Simulation summary

| Crystal | Symmetry | Method | Remark | Bulk modulus [GPa] |
|---|---|---|---|---|
| LaLuO3 | No. 156 | DFT (PBEsol) | - | 135 |
| RhCo7 | No. 225 | hybrid DFT (HSE06) | - | 188 |
| Hf2TiV6Mn3 | No. 71 | PET-OMat-S (machine-learned potential) | - | 169 |
| FeIr2Mg3 | P4/mmm | MACE-MPA-0 (machine-learned potential) | not the ground state | 113 |
| HgGaS2 | No. 140 | DFT (PBEsol) | - | 42 |
| Na4PdPtSe4 | No. 8 | SevenNet-0 (machine-learned potential) | - | 30 |
| MgSiAsP | No. 24 | PET-OMat-S (machine-learned potential) | - | 64 |
| CuIn3As2Se2 | P-4m2 | PET-OMAD-S (machine-learned potential) | - | 56 |
| ordered AlP0.5As0.5 | No. 160 | PET-OMat-S+D3(BJ) (machine-learned potential) | - | 81 |
| LaTi2AlC | No. 123 | hybrid DFT (HSE06) | - | 107 |
| Ba4Tl3InP4 | No. 8 | DFT (PBEsol) | - | 39 |
| Mg2SeBr2 | P-3m1 | PET-OMAD-S+D3(BJ) (machine-learned potential) | - | 34 |
| CdAlBiSe | R3m | DFT (r2SCAN) | - | 47 |
| BaCa2PSb | No. 99 | DFT (PBEsol) | - | 28 |
| NbRu5Al4 | No. 123 | PET-OMat-S (machine-learned potential) | - | 200 |
| Ta3Ir | No. 223 | DFT (PBEsol) | - | 262 |
| AgPd5Al4 | No. 123 | DFT (PBEsol) | - | 164 |
| Ba4Cu2AsP | P2/m | PET-MAD-S 1.6 (machine-learned potential) | - | 24 |
| K2SnPbF6 | No. 6 | PET-MAD-S 1.6+D3(BJ) (machine-learned potential) | - | 18 |
| Lu2NS | No. 160 | PET-OMat-S (machine-learned potential) | - | 116 |
| In5GaP6 | No. 115 | DFT (PBEsol) | - | 69 |
| RbAgSe | No. 129 | PET-MAD-S 1.6 (machine-learned potential) | - | 27 |
| K2Li2SeTe | P4mm | HISS | - | 24 |
| Ba2SrBr6 | P-62m | DFT (PBEsol) | - | 34 |